DFT results

GGA-PBE run on TaVB4 in #71 finished: theoretical band gap = 0.00 eV